DFT results

Zr2SnPtS8 (C2/m) | PET-MAD-S 1.6 (machine-learned potential) (remark: doubtful: the cell and its end members may not have kept one structure) | formation energy referenced to the Imma phases of ZrSnS$_{4}$ and ZrPtS$_{4}$ -3.103 meV/atom